DFT results

| Formula | Space group | Method | Bulk elastic modulus [GPa] |
|---|---|---|---|
| Sr6Pt2Ag | P-31m | DFT-r2SCAN | 24 |
| Sr5Ag2Zn | I4/mcm | DFT-r2SCAN | 23 |
| TiTa5W2 | I4/mmm | DFT-r2SCAN | 208 |
| C12H11CuIN3S2 | P-1 | r2SCAN+rVV10 | 11 |
| Co2VIn | P4/mmm | DFT-r2SCAN | 159 |
| CsLiPuCl6 | P-31c | r2SCAN+rVV10 | 15 |
| Nb3PSe3 | P63/m | DFT-r2SCAN | 85 |
| RhPtGe2 | P21/m | DFT-r2SCAN | 171 |
| CaVAsO6 | P-31c | DFT-r2SCAN | 125 |
| TaPt3 | Pmmn | DFT-r2SCAN | 284 |
| Ru5CuAl6 | Immm | DFT-r2SCAN | 204 |
| Ba5SeS4 | Immm | r2SCAN+rVV10 | 45 |
| Fe2Pt3Zn | P4/mmm | DFT-r2SCAN | 211 |
| LaRh6Ge3As | P-6m2 | DFT-r2SCAN | 189 |
| Ba6Te3SeS2 | C2/m | r2SCAN+rVV10 | 38 |
| Pd2GaAl | P21 | DFT-r2SCAN | 159 |